DFT results

At the MACE-MPA-0 (machine-learned potential) level, Fe2PtPd (space group P4/mmm) shows an average volume per atom of 14.1 A^3/atom.
According to GW (G0W0 from PBE), CdAl2HfO6 (space group P-3m1, #164) (+3% biaxial strain in the (0001) plane) has a theoretical direct gap Eg,dir of 3.317 eV.
According to MACE-MPA-0 (machine-learned potential), In3Ga2AlSb6 (space group P3m1, #156) (P3m1 order with 12% unlike pairs) has a formation energy from the elements of -0.13 eV per atom.
According to PBEsol+D3, Zn2PF (space group P-6m2, #187) has a theoretical E_gap of 0.00 eV.
At the GW (G0W0 from PBE) level, In2GaAlS6 (space group P-6m2) shows a theoretical E_gap of 0.89 eV.
According to DFT (PBEsol), Ga6AlAs6Sb (space group Cm, #8) (+0.8% biaxial strain in the (001) plane) (remark: doubtful: the gap is so narrow that the bands may be inverted) has a hole eff. mass (directional harmonic avg.) of 0.058 mₑ.
According to SevenNet-l3i5 (machine-learned potential), Yb3SnO (space group Pm-3m, #221) has a bulk modulus B of 67 GPa.
According to DFT (r2SCAN), cubic magnesium germanide (at 1.5 GPa) has an electron band mass of 0.24 mₑ. As measured, Mg2Ge (Fm-3m) at ambient pressure has an electron mass of 0.18 m_e (density-of-states).
At the rev-vdW-DF2 level, Si8C7Ge (space group P3m1, #156) (at 2 GPa) shows a volumetric change of -1.667 %.
According to DFT (PBE), IrCu3N (space group Pm-3m, #221) has a formation energy from the elements of 0.47 eV per atom.
At the DFT (PBE) level, Co5Cu (space group P-6m2, #187) (+3% biaxial strain in the (0001) plane) shows an average volume per atom of 11.5 A^3/atom.
According to DFT (PBEsol), Fe6CoNi (space group Amm2) (+0.5% biaxial strain in the (001) plane) has a DOS within ~0.2 eV of EF of 1.004 states/eV per atom, a spin polarization near the Fermi level of -36.15 %, a maximum site-projected spin moment of 2.507 Bohr magnetons, an E_strained − E_unstrained of 0.489 meV atom⁻¹ and an average in-plane stress (tensile positive) of 1.765 GPa.
At the rev-vdW-DF2 level, CaLaC12 (space group P4/mmm, #123) (on the lattice of SrLaC12) shows a mean distance to the closest neighbouring atom of 1.549 Å and an average distance from the Ca site to its 16 nearest neighbors of 2.817 Å.
At the MACE-MPA-0 (machine-learned potential) level, BaAl2HfO6 (space group Imm2, #44) (remark: without LO-TO splitting) shows a top zone-centre optical mode of 746 cm-1.
At the MACE-MPA-0 (machine-learned potential) level, CuGeO2 (space group P4/nmm, #129) shows a formation energy from the elements of -0.91 eV per atom.
At the DFT (PBEsol) level, MnFe2Ni9 (space group P4/mmm, #123) (-1% biaxial strain in the (001) plane) shows an a-axis lattice constant of 3.461 Å, a cell parameter along the c axis of 10.61 Å, a crystallographic density Dx of 9.083 g/cm3, a mean distance to the closest neighbouring atom of 2.447 Å, a shortest bond length from Mn to its first coordination sphere of 2.447 Å and a longest Mn bond length in the first coordination shell of 2.497 Å.